First-principles data

We ran r²SCAN+rVV10 on LiRhO$_2$ (P$\bar{3}$m1, #164) and found that its density is 6.17 g/cm³, its energy above competing phases is 59 meV/atom and its cohesive energy is 4.68 eV/atom.
When Na$_2$Be$_3$S$_4$ (P$\bar{4}$m2, #115) is calculated with DFT-r2SCAN, the density is 2.35 g/cm³, the energy above competing phases is 109 meV/atom and the cohesive energy is 3.97 eV/atom.
When Ac$_4$Rh$_6$Pd$_7$ (Im$\bar{3}$m, #229) is calculated with DFT-r2SCAN, the density is 11.39 g/cm³, the energy above competing phases is 125 meV/atom, the cohesive energy is 4.91 eV/atom and the states at Fermi level is 0.94 per eV per atom.
Experimentally, PtB (P63/mmc) has a density of 17.253 g/cm³ (X-ray). We ran r²SCAN+rVV10 on PtB (P63/mmc) and found that its density is 15.66 g/cm³, its energy above competing phases is 268 meV/atom, its cohesive energy is 6.15 eV/atom and its states at Fermi level is 0.43 per eV per atom.
We ran DFT-r2SCAN on Sr$_2$Cu$_2$O$_5$ (P4/mmm, #123) and found that its density is 5.73 g/cm³, its cohesive energy is 4.58 eV/atom and its states at Fermi level is 0.525 per eV per atom.
We ran r²SCAN+rVV10 on Rb2RaO2 (P-3m1) and found that its density is 5.73 g/cm³, its energy above competing phases is 36 meV/atom and its cohesive energy is 3.49 eV/atom.
We ran DFT-r2SCAN on Co2PtCu (P-3m1) and found that its density is 12.72 g/cm³, its energy above competing phases is 52 meV/atom, its cohesive energy is 4.84 eV/atom and its states at Fermi level is 0.69 per eV per atom.
We ran DFT-PBE on BaLu2In3 (I4/mmm) and found that its density is 6.82 g/cm³, its energy above competing phases is 139 meV/atom and its cohesive energy is 3.14 eV/atom.
When Cs$_6$LaSc(AsO$_4$)$_4$ (C2/m, #12) is calculated with DFT-r2SCAN, the density is 4.82 g/cm³ and the cohesive energy is 4.64 eV/atom.
When PrNi$_2$Bi$_2$ (P4/nmm, #129) is calculated with DFT-r2SCAN, the density is 10.32 g/cm³, the energy above competing phases is 117 meV/atom and the states at Fermi level is 0.43 per eV per atom.
When Rb$_2$Pt$_3$Tl$_5$ (Fmmm, #69) is calculated with DFT-r2SCAN, the density is 10.08 g/cm³, the energy above competing phases is 7 meV/atom, the cohesive energy is 3.12 eV/atom and the states at Fermi level is 0.30 per eV per atom.
When LiPt$_2$Al (Fm$\bar{3}$m, #225) is calculated with DFT-r2SCAN, the density is 13.27 g/cm³, the energy above competing phases is 18 meV/atom, the cohesive energy is 5.13 eV/atom and the states at Fermi level is 0.48 per eV per atom.
We ran DFT-r2SCAN on LiBa2CaH7 (P1) and found that its density is 3.07 g/cm³ and its cohesive energy is 2.70 eV/atom.
We ran DFT-r2SCAN on TbScH$_4$ (P4/mmm, #123) and found that its density is 5.52 g/cm³ and its states at Fermi level is 0.226 per eV per atom.
We ran r²SCAN+rVV10 on half-Heusler ZrPdPb (F-43m) and found that its density is 10.19 g/cm³, its energy above competing phases is -89 meV/atom and its cohesive energy is 5.14 eV/atom.
When I-copper tungsten selenide is calculated with vdW-DF-cx, the density is 6.46 g/cm³ and the energy above competing phases is 49 meV/atom.
We ran DFT-r2SCAN on GdPdSb (P6$_3$mc, #186) and found that its density is 9.32 g/cm³, its energy above competing phases is 43 meV/atom, its cohesive energy is 4.71 eV/atom and its states at Fermi level is 0.10 per eV per atom.
When Ca$_2$ScHfSb$_2$ (P$\bar{4}$m2, #115) is calculated with DFT-r2SCAN, the density is 5.66 g/cm³, the energy above competing phases is 111 meV/atom, the cohesive energy is 4.13 eV/atom and the states at Fermi level is 0.28 per eV per atom.
We ran DFT-PBE on O3-NaTiO2 (R-3m) and found that its density is 3.97 g/cm³, its energy above competing phases is 6 meV/atom, its cohesive energy is 5.59 eV/atom and its states at Fermi level is 0.45 per eV per atom.
Measurements on RhGe (Pnma) find a density of 9.7 g/cm³ (calculated from X-ray cell). When B20-type rhodium monogermanide is calculated with DFT-r2SCAN, the density is 9.85 g/cm³, the energy above competing phases is 68 meV/atom, the cohesive energy is 5.14 eV/atom and the states at Fermi level is 0.15 per eV per atom.
We ran DFT-r2SCAN on parkerite-type Pd$_3$Bi$_2$Se$_2$ and found that its density is 9.52 g/cm³, its energy above competing phases is -1 meV/atom, its cohesive energy is 3.51 eV/atom and its states at Fermi level is 0.28 per eV per atom.
When BaPdSn$_3$ (I4mm, #107) is calculated with r²SCAN+rVV10, the density is 7.42 g/cm³, the energy above competing phases is -60 meV/atom, the cohesive energy is 4.12 eV/atom and the states at Fermi level is 0.35 per eV per atom.
As measured, ScTe (P63/mmc) has a density of 5.65 g/cm³ (hexagonal, 298 K). When NiAs-type ScTe (P63/mmc) is calculated with DFT-PBE, the density is 5.57 g/cm³, the energy above competing phases is -96 meV/atom, the cohesive energy is 4.44 eV/atom and the states at Fermi level is 0.80 per eV per atom.
We ran DFT-r2SCAN on Ru$_3$OsSi$_2$ (P4/mmm, #123) and found that its density is 11.87 g/cm³, its cohesive energy is 6.43 eV/atom and its states at Fermi level is 0.254 per eV per atom.
When CdI2 (phase not stated) is measured, the cohesive energy is 1.77 eV per atom. When CdI2 (α, hexagonal) is measured, the density is 5.67 g/cm³ (303 K). When CdI$_2$ (cadmium(II) iodide) (R$\bar{3}$m, #166) is calculated with r²SCAN+rVV10, the density is 5.65 g/cm³, the energy above competing phases is -80 meV/atom and the cohesive energy is 2.12 eV/atom.
We ran DFT-r2SCAN on Ra$_5$Sc$_4$O$_{11}$ (Cmce, #64) and found that its density is 7.16 g/cm³, its energy above competing phases is 17 meV/atom, its cohesive energy is 5.98 eV/atom and its states at Fermi level is 0.00 per eV per atom.
Measurements on LuAgTe2 (P3m1) find a density of 8.06 g/cm³ (trigonal, CuScS2 type, X-ray). When LuAgTe$_2$ (P3m1, #156) is calculated with r²SCAN+rVV10, the density is 7.31 g/cm³, the energy above competing phases is 39 meV/atom and the cohesive energy is 4.13 eV/atom.
When Sr2ZnSi2O7 (P-421m) is calculated with DFT-r2SCAN, the density is 4.10 g/cm³, the energy above competing phases is -22 meV/atom and the cohesive energy is 5.88 eV/atom.
We ran DFT-r2SCAN on PuCoGa (C2/m) and found that its density is 11.42 g/cm³, its energy above competing phases is -8 meV/atom, its cohesive energy is 3.95 eV/atom and its states at Fermi level is 1.06 per eV per atom.
When ThCoGe$_3$ (I4mm, #107) is calculated with DFT-r2SCAN, the density is 9.30 g/cm³, the energy above competing phases is 13 meV/atom, the cohesive energy is 4.96 eV/atom and the states at Fermi level is 0.30 per eV per atom.
When LaRh$_2$B$_2$C (I4/mmm, #139) is calculated with DFT-r2SCAN, the density is 8.08 g/cm³, the energy above competing phases is -19 meV/atom, the cohesive energy is 6.47 eV/atom and the states at Fermi level is 0.33 per eV per atom.
We ran DFT-r2SCAN on BaGaGeH (P3m1, #156) and found that its density is 5.47 g/cm³, its energy above competing phases is -32 meV/atom and its cohesive energy is 3.39 eV/atom.